Compound  Space group  System  Method  Calculated largest E<sub>g</sub> near the Fermi energy [eV]  Calculated gap between the highest occupied and lowest unoccupied levels [eV]  expt.
MgZnO2  P3m1  neutral O interstitial, 36-atom cell  DFT (PBE)  1.683  1.683  Mg0.5Zn0.5O (alloy): band gap 4.5 eV (film)